We ran r2SCAN with spin–orbit coupling on holes in orthorhombic Al4 O7 Sr1 (Pmn2_1, No. 31) (remark: The holes are so heavy that they may hop rather than move in bands, which the calculation assumes) and found that its thermoelectric power at 900 K and a carrier density of 1e+18 cm⁻³ is 852 μV/K, its thermoelectric power at 900 K and a carrier density of 1e+19 cm⁻³ is 654 μV/K, its thermoelectric power at 900 K and a carrier density of 1e+20 cm⁻³ is 455 μV/K and its thermoelectric power at 900 K and a carrier density of 1e+21 cm⁻³ is 258 μV/K.
We ran PBEsol+U on Ag2CuF6 (P21/c) and found that its static ε_r is 7.0.